First-principles data

Crystal, Case, Theory, Remark, Mean bond length ⟨d(Sb–Br)⟩ [Å], Shortest Sb···Br contact between neighbouring molecules [Å], Closest intermolecular Sb···Sb contact [Å], Closest intermolecular Br···Br contact [Å]
solid phase of SbBr3, "molecular crystal, space group Pnma", rev-vdW-DF2, "the crystal's bond lengths may be wrong, to judge by measurements", 2.603, 3.52, 4.19, 3.67